{"formula": "Ru5Rh", "sg": "Cm", "xc": "r2SCAN meta-GGA", "formation energy [eV per atom]": 0.0}
{"formula": "NaHgAlCl6", "sg": "C2", "xc": "r2SCAN+rVV10", "formation energy [eV per atom]": -1.5}
{"formula": "CaZn2TeO6", "sg": "R3", "xc": "r2SCAN meta-GGA", "formation energy [eV per atom]": -1.8}
{"formula": "KNaTl2O2", "sg": "Cm", "xc": "r2SCAN meta-GGA", "formation energy [eV per atom]": -1.1}
{"formula": "Ti3Ni2Pd2As4", "sg": "Pm", "xc": "r2SCAN meta-GGA", "formation energy [eV per atom]": -0.8}
{"formula": "Rb2FePu3O12", "sg": "C2/m", "xc": "r2SCAN+U", "formation energy [eV per atom]": -2.3}
{"formula": "BaIr2Cu", "sg": "R3m", "xc": "r2SCAN meta-GGA", "formation energy [eV per atom]": -0.2}
{"formula": "Pu2O5", "sg": "C2/c", "xc": "r2SCAN+U", "formation energy [eV per atom]": -3.0}
{"formula": "Ti5Sn2", "sg": "C2/m", "xc": "r2SCAN meta-GGA", "formation energy [eV per atom]": -0.3}
{"formula": "Ba2GeN", "sg": "Pnma", "xc": "r2SCAN+rVV10", "formation energy [eV per atom]": -0.7}
{"formula": "Ti3Ta", "sg": "Cmcm", "xc": "r2SCAN meta-GGA", "formation energy [eV per atom]": 0.1}
{"formula": "Ba3P2Se8", "sg": "P-3m1", "xc": "r2SCAN+rVV10", "formation energy [eV per atom]": -1.3}